Formula  System  Functional  Remark  Energy of the crystal that it was cut from relative to the bulk monoclinic (P21/c) phase [meV per cation]
freestanding HfO₂ membrane with (110) faces and 6 cation layers, derived from the tetragonal P42/nmc polymorph  each surface loses 2 O per 26 Å² cell and gains 2 F per O lost, hkl referred to a 3.6 × 3.6 × 5.2 Å cell  HSE06 on r2SCAN+rVV10 geometries  not checked against measurements  154.7
a free-standing (011) film of 3 cation layers cut from non-polar orthorhombic (Pbcn) ZrO2  indexed on a 5.0 × 5.6 × 5.2 Å cell, bare  one-shot HSE06 on r2SCAN+rVV10 orbitals and geometries  not checked against measurements  108.6
isolated slab with 8 metal-atom layers built from bulk ferroelectric Pca21 Hf₀.₅Zr₀.₅O₂ in the (011) orientation  polar axis along c, alternating Hf and Zr planes, 1 NH₃ adsorbed per 37 Å² surface cell on each side  one-shot HSE06 on r2SCAN+rVV10 orbitals and geometries  not checked against measurements  66.1